{"formula": "TlCoNbSe3", "sg": "P21/m", "xc": "r2SCAN", "me* along b [m₀]": 0.35, "me* (10° from a*) [m₀]": 1.9, "effective mass of electrons at an angle of 10° to the crystallographic c axis [m₀]": 4.1}
{"formula": "Nb2Pd9In", "sg": "P4/mmm", "xc": "r2SCAN", "E_form [eV/atom]": -0.44}
{"formula": "La7CoPt4", "sg": "Cm", "xc": "r2SCAN", "mean atoms-in-molecules (AIM) basin volume for La [Å³]": 25.6, "mean atoms-in-molecules (AIM) basin volume for Co [Å³]": 26.2, "mean atoms-in-molecules (AIM) basin volume for Pt [Å³]": 35.1}
{"formula": "V2MoMn3", "sg": "P4/mmm", "xc": "r2SCAN", "C_abs/V of a small sphere in water (400–700 nm) [μm²/μm³]": 9.9, "C_abs/V of a small sphere in water (700–1350 nm) [μm²/μm³]": 5.3}